Calculated properties

amorphous In-Zn-O with In:Zn = 5:1, O atom (bonded to 3 In; to 4 In without the defect; 3.26 Å from the defect) at an O vacancy holding one H (charge -1; as H on metal; the missing O was bonded to 3 In; nearest metals In at 1.9 Å, In at 2.0 Å, In at 2.4 Å, In at 2.7 Å and Zn at 4.0 Å) by DFT-r2SCAN (remark: such values missed their lab check; a learned potential made the glass; the structure isn't a minimum in HSE06; it may ionize in a larger cell; metals trap two of the electrons, and in HSE06 such forms are almost never as stable as charge +1; the sign means little, as η is near 1) → C_Q(¹⁷O) -4.70 MHz, EFG asymmetry parameter η 0.91
In-Ga-Zn oxide (amorphous, 4:2:3 metal atomic ratio), O atom (bonded to 1 In, 1 Ga and 2 Zn; 3.32 Å from the defect) at an O vacancy (charge +2; the missing O was bonded to 2 In and 1 Zn; nearest metals Zn at 2.0 Å, In at 2.4 Å, In at 2.6 Å, In at 3.1 Å and Zn at 3.1 Å) by LAK on r²SCAN geometries (remark: such values missed their lab check; a learned potential made the glass) → C_Q(¹⁷O) -3.93 MHz
amorphous Ga-Zn oxide (Ga:Zn = 2:1), O atom (bonded to 2 Ga and 1 Zn at 1.80 to 2.03 Å), defect-free, quenched sample 2 by LAK on r²SCAN geometries (remark: such values missed their lab check; a learned potential made the glass) → C_Q(¹⁷O) 3.63 MHz
amorphous In2O3, O atom (bonded to 4 In at 2.08 to 2.27 Å), defect-free, quenched sample 4 by r²SCAN with semicore states (remark: such values missed their lab check; a learned potential made the glass) → C_Q(¹⁷O) -2.88 MHz
amorphous InGaZnO₄ generated with a cooling rate of 3 K/ps, O atom (bonded to 2 Ga and 1 Zn; 3.96 Å from the defect) at an O vacancy holding one H (charge -1; as H on metal; the missing O was bonded to 2 In and 1 Ga; nearest metals Ga at 1.5 Å, In at 1.8 Å, In at 2.3 Å, Zn at 3.1 Å and Zn at 3.2 Å) by HSE06 on r²SCAN geometries (remark: such values missed their lab check; a learned potential made the glass; it may ionize in a larger cell; metals trap two of the electrons, and in HSE06 such forms are almost never as stable as charge +1) → C_Q(¹⁷O) 6.23 MHz
amorphous In-Ga-O with In:Ga = 3:1, O atom (bonded to 3 In; 3.53 Å from the defect) at an O vacancy holding one H (charge -1; as H on metal; the missing O was bonded to 1 In and 2 Ga; nearest metals Ga at 1.7 Å, Ga at 1.9 Å, In at 2.0 Å, In at 3.2 Å and Ga at 3.2 Å) by LAK on r²SCAN geometries (remark: such values missed their lab check; a learned potential made the glass; it may ionize in a larger cell; metals trap two of the electrons, and in HSE06 such forms are almost never as stable as charge +1) → C_Q(¹⁷O) 5.00 MHz
In-Ga-Zn oxide (amorphous, 2:2:1 metal atomic ratio), O atom (bonded to 2 In, 2 Ga and 1 Zn at 1.90 to 2.37 Å), defect-free, quenched sample 3 by LAK on r²SCAN geometries (remark: such values missed their lab check; a learned potential made the glass) → C_Q(¹⁷O) -2.37 MHz
In-Ga-Zn oxide (amorphous, 10:1:1 metal atomic ratio), O atom (bonded to 3 In and 1 Ga; 3.88 Å from the defect) at an O vacancy holding two H (charge 0; as two H on metals; the missing O was bonded to 4 In; nearest metals In at 2.1 Å, In at 2.2 Å, In at 2.3 Å, In at 2.3 Å and In at 3.4 Å) by LAK on r²SCAN geometries (remark: such values missed their lab check; a learned potential made the glass) → C_Q(¹⁷O) -2.61 MHz
amorphous In-Ga-Zn oxide (In:Ga:Zn = 1:2:1), O atom (bonded to 1 In and 2 Ga; 3.79 Å from the defect) at an O vacancy (charge 0; the missing O was bonded to 2 Ga and 1 Zn; nearest metals Zn at 1.6 Å, Ga at 1.6 Å, Ga at 1.6 Å, Ga at 3.1 Å and Ga at 3.3 Å) by HSE06 on r²SCAN geometries (remark: such values missed their lab check; a learned potential made the glass) → C_Q(¹⁷O) 6.65 MHz
amorphous In-Ga oxide (In:Ga = 1:2), O atom (bonded to 2 In and 2 Ga; 2.74 Å from the defect) at interstitial H (charge -1; as a hydroxyl; nearest metals Ga at 2.5 Å, In at 2.6 Å, Ga at 2.6 Å, In at 2.8 Å and Ga at 2.9 Å) by DFT-r2SCAN (remark: such values missed their lab check; a learned potential made the glass; metals trap two of the electrons, and in HSE06 such forms are almost never as stable as charge +1; includes a lasting rearrangement of the glass) → C_Q(¹⁷O) 3.36 MHz, EFG asymmetry parameter η 0.43
In-Ga-Zn oxide (amorphous, 4:1:1 metal atomic ratio), O atom (bonded to 3 In; 1.62 Å from the defect) at an O vacancy holding two H (charge +2; as one H on metal and a hydroxyl; the missing O was bonded to 3 In and 1 Zn; nearest metals Zn at 1.9 Å, In at 2.1 Å, In at 2.2 Å, In at 2.4 Å and In at 3.6 Å) by LAK on r²SCAN geometries (remark: such values missed their lab check; a learned potential made the glass) → C_Q(¹⁷O) 1.18 MHz
amorphous In-Zn-O with In:Zn = 1:3, O atom (bonded to 1 In and 3 Zn; 2.70 Å from the defect) at interstitial H (charge -1; as a hydroxyl; nearest metals Zn at 2.4 Å, Zn at 2.5 Å, Zn at 2.6 Å, Zn at 2.6 Å and Zn at 2.7 Å) by DFT-r2SCAN (remark: such values missed their lab check; a learned potential made the glass; it may ionize in a larger cell; metals trap two of the electrons, and in HSE06 such forms are almost never as stable as charge +1) → C_Q(¹⁷O) -1.62 MHz, EFG asymmetry parameter η 0.41